DFT results

Calculations on Ni12AlP3 (P4/mmm) (under 3 GPa) with DFT-PBEsol yield an average DOS within approximately ±0.4 eV of the Fermi level of 0.731 states/eV per atom. Calculations on Fe3Ir4Si (I4/mmm) with optB86b-vdW (remark: not the ground state) yield a net magnetization of 0.99 Bohr magnetons per atom. Calculations on LiAuSe (Cmcm) with DFT (LDA) (remark: doubtful: it relaxed to a cell whose proportions differ from the given one's by over 8%) yield a volume per atom of 23.2 Å^3/atom. Calculations on ZrIr6Al (P4/mmm) with MACE-MPA-0 (machine-learned potential) yield a volume per atom of 15.2 Å^3/atom. With DFT-r2SCAN, we obtain for Sc2Au2In3 (C2/m) a volume per atom of 21.9 Å^3/atom. Calculations on Cr5Ir (P4/mmm) with DFT-r2SCAN (remark: doubtful) yield a cell parameter a of 2.962 Å, a length of lattice vector c of 9.052 Å, a theoretical density of 9.456 g/cm³, an average distance from each atom to its closest neighbor of 2.558 Å, a shortest Ir nearest-neighbour distance of 2.644 Å and a maximum distance from Ir to its first-shell neighbors of 3.042 Å. With DFT-PBEsol, we obtain for SrMg2Hg2 (I4/mmm) a volume per atom of 25.8 Å^3/atom. Calculations on ZrIrCuAl (P-43m) with DFT (LDA) yield a 589 nm reflectivity of 42.55 %, an index of refraction n for 589 nm light of 3.491, an Im(ñ) at 589 nm of 2.034, an index of refraction n for 193 nm light of 1.697 and an Im(ñ) at 193 nm of 2.533. Calculations on NbPt4S6Se4 (P3m1) with r²SCAN+rVV10 yield a volume per atom of 20.2 Å^3/atom. With DFT-PBEsol, we obtain for MnAu6Cd (C2/m) a net magnetization of 0.52 Bohr magnetons per atom. With MACE-MPA-0+D3(BJ) (machine-learned potential), we obtain for ordered In0.875Ga0.125P0.625Sb0.375 (R3m) (biaxial ε∥ = +0.75%, (0001) plane) an E_strained − E_unstrained of 1.042 meV atom⁻¹ and a direction-averaged in-plane stress σip (positive for tension) of 0.784 GPa. With PET-MAD-S 1.6 (machine-learned potential), we obtain for Hf3Ta2N5 (C2/m) (+3.6% (001) biaxial strain, out-of-plane dimension fixed) an E_strained − E_unstrained of 49.38 meV atom⁻¹ and a direction-averaged in-plane stress σip (positive for tension) of 17.96 GPa.